Within r2SCAN+rVV10, SiMe4 adsorbed on TiN(111), with a full layer of NH in the places of the next N (adsorbed as the whole molecule, 1.08 per square nanometre) (remark: an idealized termination) is found to have a net Bader charge on the adsorbate of 0.00 e and a work function change on adsorption of 0.08 eV.
the [Ga(HO₂)(OH)(H₂O)₄]⁺ cation in water (octahedral, singlet, ligand bound by 1 O, protonated at O; ligand, in any protonation state: peroxide) was studied in ωB97M-V/SMD//B3LYP-D4 with no outer waters, where its Wiberg bond order from Ga to the ligand's O equals 0.55, its Wiberg bond order from Ga to hydroxide equals 0.66, its lowest Wiberg bond order from Ga to water equals 0.32 and its highest Wiberg bond order from Ga to water equals 0.35.
An O atom (bonded to 3 Ga at 1.83 to 2.01 Å) in amorphous Ga2O3 (defect-free, quenched sample 4) was studied in HSE06 on r2SCAN geometries (remark: such values missed their lab check; a learned potential made the glass), where its quadrupole coupling C_Q of ¹⁷O equals 6.39 MHz.
Within PBE0-D3(BJ)//ωB97X-D3(BJ), dissociative electron attachment to gas-phase AlH(OH)₂ producing AlH(OH)⁻ and OH (remark: not checked against measurements) is found to have a thermochemical threshold energy at 0 K of 4.31 eV.
A Zn atom (neighbours O at 1.85, 1.86 and 2.04 Å; nearest metal Ga at 2.94 Å; 2.52 Å from the defect) at an O vacancy (charge +2; the missing O was bonded to 2 In, 1 Ga and 1 Zn; nearest metals Zn at 2.5 Å, In at 2.5 Å, Ga at 2.7 Å, In at 2.8 Å and Zn at 3.1 Å) in InGaZnO₄ in the amorphous phase was studied in r2SCAN meta-GGA (remark: such values missed their lab check; a learned potential made the glass), where its quadrupole coupling C_Q of ⁶⁷Zn equals 48.8 MHz and its field-gradient asymmetry η equals 0.81.
Interstitial H in CdTe (charge -1, C2v symmetry, local vibrational mode: the 2nd highest of 3) was studied in r2SCAN meta-GGA, where its harmonic wavenumber equals 889 cm-1, its harmonic wavenumber (64-site cell, one k-point) equals 876 cm-1 and its harmonic wavenumber (D in place of the defect's H) equals 632 cm-1.
Within one-shot HSE06 on r2SCAN+rVV10 orbitals and geometries, a free-standing (010) film of 4 cation layers cut from non-polar orthorhombic (Pbcn) ZrO2 (indexed on a 5.0 × 5.6 × 5.2 Å cell, bare) (remark: not checked against measurements; the Pbcn crystal isn't quite a minimum; it may have no barrier to the lower form; only metastable) is found to have a surface energy (mean of both faces) of 2.43 J/m² and an energy relative to the bulk monoclinic (P21/c) phase of 1096.5 meV per cation.
Within transition-state theory on optB88-vdW//r2SCAN+rVV10, the reaction Hf(NEtMe)4 → C12H31HfN4* + H* (by C-H scission; Hf(NEtMe)4 = tetrakis(ethylmethylamido)hafnium) at a full inhibitor layer of acetylacetone (enol) (bound by Hacac → C5H7O2* + ½ H2; 2.5 per nm²), less one molecule per cell, on bare ruthenium(0001) (10 Pa gas pressure, 1.57 nm² cell) (remark: not checked against measurements; a product has no bond to the surface, and might desorb; assumes that the H is carried off; with estimated vibrations) is found to have a log10 of the net rate per site in s⁻¹, ignoring competing reactions (150 °C) of 2.1, a log10 of the net rate per site in s⁻¹, ignoring competing reactions (250 °C) of 0.5 and a log10 of the net rate per site in s⁻¹, ignoring competing reactions (350 °C) of -0.7.
TaCl5 adsorbed on a full inhibitor layer of (dimethylamino)trimethylsilane (bound by SiMe3(NMe2) → SiC5H14N* + ½ H2; 2.0 per nm²), less one molecule per cell, on bare molybdenum(110) (cell footprint 1.54 nm²) was studied in rev-vdW-DF2//r2SCAN+rVV10 (remark: not checked against measurements), where its molecular adsorption energy (negative if bound) equals -4.48 eV.
Al single atom + 2 V_Se (adjacent, both top layer) in free-standing 1H-WSe₂ monolayer was studied in rev-vdW-DF2 on r2SCAN+rVV10 geometries (remark: the same calculation in r2SCAN+rVV10 missed its lab check), where its binding energy (at its deepest site, against the free atom, positive if bound) equals 2.60 eV, its energy relative to the free atom (at the transition state for passing through) equals 0.16 eV, its energy relative to an adatom on the pristine sheet (at its deepest site) equals -1.71 eV and its energy relative to an adatom on the pristine sheet (at the transition state for passing through) equals 1.05 eV.
SiH3(NMe2) adsorbed on dried amorphous SiO2, with strained, exposed Si and 1.4 free OH per nm² (adsorbed as the whole molecule, 0.69 per square nanometre) was studied in r2SCAN+rVV10 (remark: one small patch, and a learned potential made the glass; the surface is metastable, as it has a lower form; at best metastable, as a reacted form is lower in r2SCAN+rVV10), where its shortest bond from adsorbate N to surface Si equals 1.90 Å, its largest change in Si-N bond length on adsorption equals 0.121 Å, its largest change in C-N bond length on adsorption equals 0.051 Å and its largest change in Si-H bond length on adsorption equals -0.014 Å.
Within HSE06-D3(BJ)//r2SCAN+rVV10, the reaction HfCl3* + F* + HCl(g) → HfCl4* + HF(g) at a top Hf atom (originally bonded to already come out onto the surface, 6.3 Å from its site, and has 6 F) on m-HfO₂(1̄11) fluorinated to 18.3 F per nm² (on a reconstructed surface, cell area 1.31 nm²) (remark: not checked against measurements; a state may be metastable; includes a rearrangement of the surface; the surface has many rebuilt forms, and lower ones may exist; the surface is metastable, as it has a lower form) is found to have a reaction energy of the ligand's uptake of 0.36 eV.